Calculated properties

Compound & Space group & Functional & Result \\
\hline
YBiCu2O2S2 & P4mm, no. 99 & HSE06 & theoretical smallest direct band-gap energy E$_g$,dir 1.81 eV; theoretical band gap in the presence of spin-orbit coupling 1.47 eV; theoretical E$_g$^dir (with SOC) 1.52 eV \\
C$_{11}$H$_{12}$CoN$_2$O$_4$ & #2 & r2SCAN+rVV10 & number of electrons in occupied 2p states per N atom 3.6; barycentre of the filled part of the N 2p band referenced to the valence band edge E$_v$ -6.23 eV; number of electrons in occupied 1s states per H atom 0.7; barycentre of the filled part of the H 1s band referenced to the valence band edge E$_v$ -6.43 eV; number of electrons in occupied 3d states per Co atom 7.2; barycentre of the filled part of the Co 3d band referenced to the valence band edge E$_v$ -1.76 eV \\
Ba$_4$Pt & #221 & r2SCAN & λ$_{dip}$ (reflectance) 470 nm; dip reflectivity R$_{dip}$ 31 % \\
C$_{12}$H$_{17}$NO$_4$S & #4 & r2SCAN+rVV10 & closest C–H contact distance 1.09 Å; closest C–O contact distance 1.21 Å; closest O–S contact distance 1.44 Å; closest C–N contact distance 1.45 Å; NN C–C separation 1.51 Å \\
Ti2AsTe2 & R-3m & r2SCAN+rVV10 & ω$_p$ 3.18 eV; RMS Fermi velocity 4.46 ×10⁵ m/s; ρ$_{0λ}$ product 22.7 ×10⁻¹⁶ Ω m²; lowest Drude plasma frequency 1.76 eV; plasma frequency along the direction where it is highest 3.68 eV; product of bulk resistivity and mean free path (ρ$_{0λ}$) along the optimal axis 17.0 ×10⁻¹⁶ Ω m² \\
Sc$_2$TaCo$_3$ & #65 & r2SCAN & d ln M/d ln V 1.48; bulk modulus 136 GPa \\
Ta$_3$Ru$_5$ & #55 & r2SCAN & electronic density of states N(E$_F$) with SO coupling 0.34 per eV per atom; cohesive energy E$_c$ including the spin-orbit interaction 7.04 eV per atom \\
Zr2NbAu & P4/mmm & r2SCAN & real permittivity ε′ at 633 nm -5.3; Im(ε) at 633 nm 20 \\